DFT results

LAK on r2SCAN geometries run on amorphous InGaO_x (In/Ga = 1/1), O atom (bonded to 1 In and 2 Ga at 1.90 to 2.24 Å), defect-free quenched configuration #1 (remark: such values missed their lab check; a learned potential made the glass) finished: quadrupole coupling C_Q of ¹⁷O = 5.57 MHz
HSE06 on r2SCAN geometries run on amorphous In-Ga-Zn oxide (In:Ga:Zn = 10:1:1), O atom (bonded to 3 In at 2.09 to 2.14 Å), defect-free, quenched sample 3 (remark: such values missed their lab check; a learned potential made the glass) finished: quadrupole coupling C_Q of ¹⁷O = 5.09 MHz
r2SCAN meta-GGA run on amorphous Ga-Zn oxide (Ga:Zn = 2:1), O atom (bonded to 2 Ga and 1 Zn at 1.85 to 1.99 Å), defect-free, quenched sample 1 (remark: such values missed their lab check; a learned potential made the glass) finished: quadrupole coupling C_Q of ¹⁷O = 4.44 MHz, field-gradient asymmetry η = 0.51
r2SCAN meta-GGA run on amorphous InGaZnO₄ quenched at 3 K/ps, O atom (bonded to 1 In, 1 Ga and 1 Zn; 2.92 Å from the defect) at interstitial H (charge -1; as H on metal; nearest metals In at 1.7 Å, Zn at 2.5 Å, Ga at 2.7 Å, Ga at 2.7 Å and Ga at 3.6 Å) (remark: such values missed their lab check; a learned potential made the glass; usually not the lowest form at this charge; includes a lasting rearrangement of the glass) finished: quadrupole coupling C_Q of ¹⁷O = 5.62 MHz, field-gradient asymmetry η = 0.38
r2SCAN meta-GGA run on amorphous InGaZnO_x (In/Ga/Zn molar ratio 1/2/1), O atom (bonded to 3 Ga at 1.85 to 2.01 Å), defect-free quenched configuration #3 (remark: such values missed their lab check; a learned potential made the glass) finished: quadrupole coupling C_Q of ¹⁷O = 5.41 MHz, field-gradient asymmetry η = 0.64
r2SCAN meta-GGA run on amorphous In-Zn oxide (In:Zn = 1:1), O atom (bonded to 2 In and 2 Zn; 2.54 Å from the defect) at an O vacancy holding one H (charge +1; as H on metal; the missing O was bonded to 4 In; nearest metals In at 2.1 Å, In at 2.2 Å, In at 2.2 Å, In at 2.4 Å and Zn at 3.5 Å) (remark: such values missed their lab check; a learned potential made the glass) finished: quadrupole coupling C_Q of ¹⁷O = -1.78 MHz, field-gradient asymmetry η = 0.78
HSE06 on r2SCAN geometries run on amorphous GaZnO_x (Ga/Zn = 5/1), O atom (bonded to 3 Ga at 1.86 to 1.90 Å) (the 2nd highest in coupling of 3 such), defect-free quenched configuration #2 (remark: such values missed their lab check; a learned potential made the glass) finished: quadrupole coupling C_Q of ¹⁷O = 5.44 MHz
r2SCAN meta-GGA run on amorphous In-Zn oxide (In:Zn = 5:1), O atom (bonded to 3 In; 3.40 Å from the defect) at an O vacancy holding one H (charge +1; as H on metal; the missing O was bonded to 3 In and 1 Zn; nearest metals In at 2.0 Å, Zn at 2.5 Å, In at 2.6 Å, In at 2.8 Å and In at 3.0 Å) (remark: such values missed their lab check; a learned potential made the glass) finished: quadrupole coupling C_Q of ¹⁷O = 6.11 MHz, field-gradient asymmetry η = 0.61